First-principles data

ordered Ta$_{0.25}$Nb$_{0.75}$N in P3m1 by LDA → near-Fermi-level density of states (DOS, window half-width ≈ 0.2 eV) 0.555 states/eV per atom
H$_8$Li$_2$TiZn in P$\bar{1}$, under uniaxial strain of -3% in the [001] direction by PET-OMat-S (machine-learned potential) (remark: doubtful: it relaxed to a cell whose proportions differ from the given one's by over 8%) → mean atomic volume 9.3 A^3/atom
ordered Si$_{0.5}$Sn$_{0.5}$ in Imm2, +1.2% (001) biaxial strain by HSE06 → calculated smallest direct gap 0.175 eV
MnO$_6$Pb$_2$Ti in P4/mmm by PET-OMat-S (machine-learned potential) → incompressibility 153 GPa
C$_3$TaWZr in P$\bar{3}$m1, under uniaxial strain of -0.8% in the [1$\bar{1}$00] direction by PBE → near-Fermi-level density of states (DOS, window half-width ≈ 0.4 eV) 0.320 states/eV per atom
NaO$_6$YZr$_2$ in P4/mmm, at 4 GPa by PBEsol → mean atomic volume 13.1 A^3/atom
MnPd in P6$_3$/mmc by PBE (remark: not the ground state) → magnetization M 2.13 μB per atom
ordered Mg$_{0.5}$Cd$_{0.25}$Zn$_{0.25}$Se in Pm by HSE06@PBE → calculated bandgap 2.36 eV